Computed values

At the r2SCAN level, the (02-21) Ca3Al2O6 surface (R3c, No. 161) shows a surface energy per unit area of 1.41 J/m^2.